We ran r2SCAN on interstitial W in zinc-blende GaAs (space group F-43m) and found that its distance from the W atom to its nearest neighbour, Ga (charge +2) is 2.55 Å, its distance from the W atom to its nearest neighbour, Ga (charge +1) is 2.51 Å and its distance from the W atom to its nearest neighbour, Ga (charge 0) is 2.52 Å.